compound & space group & case & functional & remark & highest Γ-point phonon frequency [cm^-1] & measured \\
\hline
Y$_4$ZnGa$_3$ & P4/mmm & - & PET-OMat-S (machine-learned potential) & without LO-TO splitting & 206 & - \\
CsZnI3 & Cmc21 & - & DFT-r2SCAN & without LO-TO splitting & 195 & - \\
CdZn3Se4 & P-4m2 & - & HSE12+SOC & without LO-TO splitting & 234 & - \\
IrGe & P2$_1$3 & - & MACE-MPA-0 (machine-learned potential) & without LO-TO splitting & 194 & - \\
AlIn$_3$N$_2$PAs & P1 & -1% uniaxial strain along [001] & DFT-r2SCAN & without LO-TO splitting & 657 & - \\
Si$_5$Ge & P3m1 & - & GFN1-xTB (tight binding) & without LO-TO splitting & 442 & - \\
barium tin oxide & R-3c & on the lattice of PbSnO3 & DFT-PBEsol & without LO-TO splitting & 792 & BaSnO3 (cubic perovskite, Pm-3m): highest zone-centre phonon = 723 cm⁻¹ (single crystal, LO3 mode, flux-grown, far-IR spectroscopy) \\
In5NP2As2 & R3m & -2.4% biaxial strain in the (0001) plane, other dimensions held & MACE-MPA-0 (machine-learned potential) & without LO-TO splitting & 522 & - \\
K$_2$ZnSe$_2$ & Ibam & - & PET-OMAD-S (machine-learned potential) & without LO-TO splitting & 223 & - \\
ZnSnF6 & R-3 & - & DFT-r2SCAN & without LO-TO splitting & 617 & - \\
LaBiAl2O6 & Imm2 & -1.5% uniaxial strain along [100] & SevenNet-0 (machine-learned potential) & without LO-TO splitting & 728 & - \\
Au$_3$Ag$_2$ & I4/mmm & - & EAM (force field) & without LO-TO splitting & 148 & - \\
ScInSb$_2$S$_6$ & R3m & - & r2SCAN+rVV10 & without LO-TO splitting & 338 & - \\
α-tungsten carbide & - & - & AM05 & without LO-TO splitting & 639 & - \\
MgSiAsP & I2$_1$2$_1$2$_1$ & - & DFT-PBEsol & without LO-TO splitting & 464 & - \\
AuAg$_2$In & I4/mmm & - & DFT-r2SCAN & without LO-TO splitting & 143 & - \\